{"formula": "AuRh2Mg3", "sg": "Cmmm, no. 65", "case": "in the unit cell of Mg3Rh2Ni", "xc": "r2SCAN+rVV10", "electronic density of states near the Fermi level (within about 0.2 eV) [states/eV per atom]": 0.207}
{"formula": "Mn3Si", "sg": "Pm-3m", "xc": "AM05", "electronic density of states near the Fermi level (within about 0.2 eV) [states/eV per atom]": 1.189, "⟨vF⟩ [10⁵ m/s]": 1.765, "spin polarisation near the Fermi level [%]": 57.85, "maximum spin magnetic moment on a single atom [μ_B]": 1.671, "experiment": "Mn3Si (D0_3, Fm-3m): ordered moment = 0.19 μB (for Mn, 4.2 K, B/D sites)"}
{"formula": "beta-tin", "sg": "I41/amd, no. 141", "case": "-1% (110) biaxial strain", "xc": "r2SCAN+rVV10", "electronic density of states near the Fermi level (within about 0.2 eV) [states/eV per atom]": 0.429, "⟨vF⟩ [10⁵ m/s]": 13.55, "isotropically averaged Drude plasma energy [eV]": 9.170, "⟨ρλ⟩ (orientational average) [10⁻¹⁶ Ω m²]": 8.659, "strain energy [meV atom⁻¹]": 2.045, "avg. in-plane stress (+ = tension) [GPa]": -1.188}
{"formula": "HgNiYGe2", "sg": "I-4m2, no. 119", "case": "(001) in-plane biaxial strain of +2.25%, no out-of-plane cell relaxation", "xc": "HISS", "electronic density of states near the Fermi level (within about 0.2 eV) [states/eV per atom]": 0.184, "strain energy [meV atom⁻¹]": 12.88, "avg. in-plane stress (+ = tension) [GPa]": 4.650}
{"formula": "SnNi3", "sg": "P63/mmc, no. 194", "xc": "DFT-r2SCAN", "electronic density of states near the Fermi level (within about 0.2 eV) [states/eV per atom]": 0.579}
{"formula": "SnNiAuIn", "sg": "P3m1, no. 156", "case": "-0.75% (11-20) biaxial strain", "xc": "DFT-PBEsol", "electronic density of states near the Fermi level (within about 0.2 eV) [states/eV per atom]": 0.484, "⟨vF⟩ [10⁵ m/s]": 7.840, "isotropically averaged Drude plasma energy [eV]": 7.038, "⟨ρλ⟩ (orientational average) [10⁻¹⁶ Ω m²]": 9.070, "avg. in-plane stress (+ = tension) [GPa]": -0.958}
{"formula": "Al4CuSi", "sg": "R-3m, no. 166", "xc": "DFT-r2SCAN", "electronic density of states near the Fermi level (within about 0.2 eV) [states/eV per atom]": 0.276}
{"formula": "Ni2C", "sg": "I4/mcm, no. 140", "case": "at p = 8 GPa", "xc": "DFT-PBEsol", "electronic density of states near the Fermi level (within about 0.2 eV) [states/eV per atom]": 0.367}
{"formula": "InV2", "sg": "I4/mmm, no. 139", "case": "uniaxially strained by +3% along [001]", "xc": "DFT-r2SCAN", "electronic density of states near the Fermi level (within about 0.2 eV) [states/eV per atom]": 0.631, "⟨vF⟩ [10⁵ m/s]": 3.883, "isotropically averaged Drude plasma energy [eV]": 4.187, "unscreened plasma energy in the basal plane [eV]": 4.925, "ħω_p,c [eV]": 2.022, "⟨ρλ⟩ (orientational average) [10⁻¹⁶ Ω m²]": 12.47}
{"formula": "W4V", "sg": "R-3m, no. 166", "xc": "DFT-PBEsol", "electronic density of states near the Fermi level (within about 0.2 eV) [states/eV per atom]": 0.422, "GH [GPa]": 137.0, "Young's modulus E in the Hill approximation [GPa]": 356.6, "elastic stiffness constant C11 [GPa]": 479.4, "elastic stiffness constant C12 [GPa]": 205.4, "elastic stiffness constant C13 [GPa]": 215.6}
{"formula": "GaAgTa", "sg": "P4/nmm, no. 129", "case": "in the unit cell of VAgGa", "xc": "DFT-PBEsol", "electronic density of states near the Fermi level (within about 0.2 eV) [states/eV per atom]": 0.535, "isotropically averaged Drude plasma energy [eV]": 4.534, "unscreened plasma energy in the basal plane [eV]": 5.309, "ħω_p,c [eV]": 2.302, "⟨ρλ⟩ (orientational average) [10⁻¹⁶ Ω m²]": 12.38, "ρλ figure of merit for basal-plane transport [10⁻¹⁶ Ω m²]": 9.041}
{"formula": "Rh3AsP", "sg": "I212121, no. 24", "xc": "DFT-HSE06", "electronic density of states near the Fermi level (within about 0.2 eV) [states/eV per atom]": 0.335}
{"formula": "RhPtB2", "sg": "I-4m2, no. 119", "case": "at p = 4.5 GPa", "xc": "rev-vdW-DF2", "electronic density of states near the Fermi level (within about 0.2 eV) [states/eV per atom]": 0.504, "⟨vF⟩ [10⁵ m/s]": 4.532}
{"formula": "MnFeAl2", "sg": "Fm-3m", "xc": "HSE12s", "electronic density of states near the Fermi level (within about 0.2 eV) [states/eV per atom]": 0.254, "spin polarisation near the Fermi level [%]": -41.79, "maximum spin magnetic moment on a single atom [μ_B]": 4.147}
{"formula": "ordered La2TiMg0.5Zn0.5N", "sg": "I4/mmm, no. 139", "xc": "r2SCAN+rVV10", "electronic density of states near the Fermi level (within about 0.2 eV) [states/eV per atom]": 0.672, "spin polarisation near the Fermi level [%]": 29.09, "maximum spin magnetic moment on a single atom [μ_B]": 0.729}
{"formula": "MgCu2Cd", "sg": "Fm-3m", "xc": "DFT-HSE06", "electronic density of states near the Fermi level (within about 0.2 eV) [states/eV per atom]": 0.233, "⟨vF⟩ [10⁵ m/s]": 14.89}
{"formula": "BaLaCu4", "sg": "P6/mmm", "case": "on the lattice of BaLaZn4", "xc": "DFT-PBEsol", "electronic density of states near the Fermi level (within about 0.2 eV) [states/eV per atom]": 0.568, "isotropically averaged Drude plasma energy [eV]": 3.638, "unscreened plasma energy in the basal plane [eV]": 4.237, "ħω_p,c [eV]": 1.951, "⟨ρλ⟩ (orientational average) [10⁻¹⁶ Ω m²]": 18.30, "ρλ figure of merit for basal-plane transport [10⁻¹⁶ Ω m²]": 14.09}
{"formula": "AlCuTa", "sg": "P-62m, no. 189", "case": "in the unit cell of TaIrAl", "xc": "DFT-PBEsol", "electronic density of states near the Fermi level (within about 0.2 eV) [states/eV per atom]": 0.753}
{"formula": "AuPbBi", "sg": "F-43m", "xc": "rev-vdW-DF2", "electronic density of states near the Fermi level (within about 0.2 eV) [states/eV per atom]": 0.407, "⟨vF⟩ [10⁵ m/s]": 8.133}
{"formula": "Si4C3Ge", "sg": "P-43m, no. 215", "case": "at p = 8 GPa", "xc": "WC", "electronic density of states near the Fermi level (within about 0.2 eV) [states/eV per atom]": 0.156}
{"formula": "VTaSi2", "sg": "P2/m, no. 10", "xc": "DFT-r2SCAN", "remark": "doubtful: the average over energy may be far from the value at the Fermi level itself, and can even change the other way", "electronic density of states near the Fermi level (within about 0.2 eV) [states/eV per atom]": 0.578}
{"formula": "InMg8", "sg": "I4/mmm, no. 139", "xc": "PBEsol+D3(BJ)", "electronic density of states near the Fermi level (within about 0.2 eV) [states/eV per atom]": 0.396}
{"formula": "WTiSi2", "sg": "Imm2", "xc": "DFT-r2SCAN", "electronic density of states near the Fermi level (within about 0.2 eV) [states/eV per atom]": 0.334, "⟨vF⟩ [10⁵ m/s]": 5.644, "isotropically averaged Drude plasma energy [eV]": 4.650, "⟨ρλ⟩ (orientational average) [10⁻¹⁶ Ω m²]": 14.83}
{"formula": "GaV4GeC2", "sg": "P-6m2, no. 187", "xc": "DFT-HSE06", "electronic density of states near the Fermi level (within about 0.2 eV) [states/eV per atom]": 0.303, "GH [GPa]": 124.4, "Young's modulus E in the Hill approximation [GPa]": 311.3, "elastic stiffness constant C11 [GPa]": 339.5, "elastic stiffness constant C12 [GPa]": 109.5, "elastic stiffness constant C13 [GPa]": 163.9}